Calculated properties

[rev-vdW-DF2] HCl adsorbed on Si-terminated C54-TiSi2(111): Cl-H bond length within the adsorbate = 1.31 Å
[rev-vdW-DF2] HCl adsorbed on Si-terminated tetragonal MoSi2(112) precovered with 9.7 N per nm², 1.24 nm² cell (remark: the surface itself rearranges; an adsorbed state may be short-lived; only a state on top of the layer, and a chemisorbed one may have been missed; the layer has a lower arrangement that the search missed; may include a further rebuilding of the surface): Cl-H bond length within the adsorbate = 1.36 Å
[rev-vdW-DF2] HCl on Al-terminated θ-CuAl2(001) with 5.5 preadsorbed Cl atoms per nm², supercell area of 1.46 nm² (remark: an adsorbed state may be short-lived): Cl-H bond length within the adsorbate = 1.32 Å
[rev-vdW-DF2] adsorbed HCl on Cu(111): Cl-H bond length within the adsorbate = 1.32 Å